First-principles data

Task: estimate the DFT (r2SCAN) result for MgRh₂Ir in Imm2.
Answer: mean interband ε2 from 800 to 2500 nm 59

Task: estimate the DFT (r2SCAN) result for NbIn in I4/mmm.
Answer: mean interband ε2 from 800 to 2500 nm 26

Task: estimate the DFT (r2SCAN) result for Zr₉Ni₁₁ in I4/m.
Answer: mean interband ε2 from 800 to 2500 nm 44

Q: What does DFT (r2SCAN) give for CaLaZn₂Si₂ in P3̄m1?
A: The mean interband ε2 from 800 to 2500 nm is 13.